Q: What does DFT-HSE06 give for the (001) surface plane of Ir1 Sc1 Ti1 (space group Pnma, No. 62) (7.7 Å film)?
A: The work function is 3.1 eV.

Task: estimate the r2SCAN+D3(BJ) result for Pt1 Se4 V1 (space group C2/m, No. 12).
Answer: magnetic moment 0.2 μB/atom

Task: estimate the DFT-HSE06 result for a neutral vacancy on the Si sublattice (site 4 of 9) in ordered Sn₀.₂₅Si₀.₇₅ (space group P3m1, No. 156) (36-atom cell).
Answer: density of states within about 0.4 eV of the Fermi level 0.179 states/eV per atom

Task: estimate the DFT-HSE06 result for the (11-20) surface plane of ordered Li₃As₀.₅Sb₀.₅ (space group P-6m2, No. 187) (9.0 Å film).
Answer: theoretical band gap 1.3 eV

Task: estimate the rVV10 result for ordered NbWS₃.₅Te₀.₅ (space group P3m1, No. 156).
Answer: bulk modulus 47 GPa

Task: estimate the DFT-PBEsol result for a neutral Nb vacancy (site 1 of 3) in Nb7Ru (space group I4/mmm) (32-atom cell).
Answer: density of states within about 0.4 eV of the Fermi level 0.914 states/eV per atom

Q: What does DFT-r2SCAN give for a neutral O interstitial in Ca4Cu (space group Pm-3m) (40-atom cell, Cu-rich) (remark: doubtful)?
A: The formation energy is -5.5 eV.

Q: What does DFT-r2SCAN give for Al at the Ge position (site 1 of 2) in dinickel germanide (space group P-62m, No. 189) (1 in 9)?
A: The substitution energy is -0.3 eV.

Task: estimate the DFT-r2SCAN result for Pb2 Se3 Sr1 (space group Immm, No. 71).
Answer: hole mass (harmonic mean over directions) 0.271 m_e

Task: estimate the TASK result for the (110) surface of Ti2Pd2GaBi (space group I-42d) (8.6 Å film).
Answer: ionization potential 3.7 eV

Q: What does DFT-PBEsol give for the (010) surface plane of O3 V1 Zn1 (space group Cmcm, No. 63) (15.2 Å film)?
A: The ionization potential is 5.1 eV.

Q: What does DFT-HSE06 give for a neutral O vacancy (3-fold site) in MgPd3O6 (space group Cmmm) (40-atom cell)?
A: The theoretical widest gap near the Fermi level is 0.802 eV and the theoretical gap between filled and empty levels is 0.802 eV.